r2SCAN run on rhombohedral Zn2Cd3Se2Te3 (R3m, no. 160), +1.5% biaxial strain in the (0001) plane, other dimensions held finished: lowest ω_opt(Γ) (< 0 if imaginary) = 24.73 1/cm